Calculated properties

La2C2Bi (C2/c, no. 15) by r²SCAN → Bi 6s electron count per atom (filled states) 1.6, bismuth 6s band centre (filled states only, Fermi level at zero) -10.26 eV, Bi 6p electron count per atom (filled states) 3.7, bismuth 6p band centre (filled states only, Fermi level at zero) -1.66 eV
BaSrAuO3 (C2/m) by r²SCAN → avg. Bader charge (Ba) 1.52 e, avg. Bader charge (Sr) 1.59 e, avg. Bader charge (Au) 0.61 e, avg. Bader charge (O) -1.24 e
Sr2Ni3AgSb4 (P-4m2) by r²SCAN → ε2^inter(0.5 eV) 59, ε2^inter(0.75 eV) 44, ε2^inter(1 eV) 26, ε2^inter(1.25 eV) 16, ε2^inter(1.5 eV) 12, ε2^inter(2 eV) 6.3
NbSr7Si2N9 (P2_1/m, no. 11) by r²SCAN → ratio of bulk to shear moduli (K/G) 1.82, compressional wave velocity 5.81 km s⁻¹, transverse elastic wave velocity vt 3.27 km s⁻¹, average speed of sound 3.64 km s⁻¹, TD 427 K, κph,min 1.1 W m⁻¹ K⁻¹
ordered Hg0.5Cd0.5Te (P-4m2, no. 115) by GW (G0W0 from r²SCAN) → calculated Eg^dir 0.73 eV, quasiparticle renormalization factor Z at the VBM 0.72, quasiparticle renormalization factor Z at the CBM 0.75, bandgap calculated with spin–orbit coupling (SOC) 0.49 eV, calculated SOC-corrected minimum direct gap 0.49 eV
ReTlKF6 (P-31c, no. 163) by r²SCAN → enthalpy of formation -2.47 eV per atom
SmKHP3O10 (P-1, no. 2) by r²SCAN → K 3p electron count per atom (filled states) 6.0, centre of gravity of the occupied K 3p states with respect to the top of the valence band -10.81 eV, Sm 5d electron count per atom (filled states) 1.1, centre of gravity of the occupied Sm 5d states with respect to the top of the valence band -3.33 eV, H 1s electron count per atom (filled states) 0.4, centre of gravity of the occupied H 1s states with respect to the top of the valence band -7.16 eV
Ga3CuLa (I-4m2, no. 119) by r²SCAN → ρλ along the worst axis 20.3 ×10⁻¹⁶ Ω m²
LaTeCl (Pnma) by r²SCAN+rVV10 → conduction-band effective mass 0.54 mₑ
Ti2Ni3CuAl2 (P3m1) by r²SCAN → Ti 3d electron count per atom (filled states) 2.9, titanium 3d band centre (filled states only, Fermi level at zero) -1.99 eV, Ni 3d electron count per atom (filled states) 8.8, nickel 3d band centre (filled states only, Fermi level at zero) -2.28 eV, Cu 3d electron count per atom (filled states) 9.6, copper 3d band centre (filled states only, Fermi level at zero) -3.72 eV
Fe2HgRbI8 (P1, no. 1) by r²SCAN+U+rVV10 → NN Fe–I separation 2.51 Å, NN Hg–I separation 2.78 Å, NN Rb–I separation 3.58 Å
Sc8FeCu2 (C2/m) by r²SCAN → incompressibility 71 GPa
Al2InMgSr (Imm2, no. 44) by r²SCAN → reflectance at 450 nm 60 %, reflectance at 550 nm 58 %, reflectance at 633 nm 60 %, reflectance at 650 nm 59 %
C10H16CdN2O4S4 (P-1) by r²SCAN+rVV10 → energy offset between the first and second valence bands 0.06 eV
NiTiAs (P-62m, no. 189) by r²SCAN → NN Ni–As separation 2.36 Å, NN Ti–As separation 2.57 Å
Bi8Ni8SI (P4, no. 75) by r²SCAN → reflectance at 450 nm 45 %, reflectance at 550 nm 45 %, reflectance at 633 nm 46 %, reflectance at 650 nm 46 %